DFT results

## In2AlP2As (P3m1)
GGA-PBE results
bulk modulus K: 62 GPa

## Cl₂Zn (Pnnm, #58)
HSE06@PBE results
calculated min. direct gap: 4.743 eV

## HfSnO4 (P21212)
MACE-MPA-0+D3(BJ) (machine-learned potential) results
formation energy: -2.8 eV atom⁻¹

## PbSb (Fm-3m), on the lattice of PbBi
GGA-PBE results
longitudinal wave velocity of the polycrystalline aggregate: 2.498 km s⁻¹
polycrystalline shear wave velocity: 1.367 km s⁻¹
elastic Debye temperature θD: 138.9 K

## antiperovskite FLi₃O
GW (G₀W₀@PBE) results
calculated min. direct gap: 8.513 eV

## Ca₂O₆ScTa (P4/mmm, #123)
r2SCAN+D3(BJ) results
remark: without LO-TO splitting
highest optical phonon frequency at Γ: 849 cm-1

## GeNi₂Pt₂Si₃ (Pm, #6)
AM05 results
DOS near EF (about ±0.2 eV): 0.242 states/eV per atom

## MgP₂Ru (R3m, #160)
rSCAN results
remark: doubtful: the average over energy may be far from the value at the Fermi level itself, and can even change the other way
DOS near EF (about ±0.2 eV): 0.794 states/eV per atom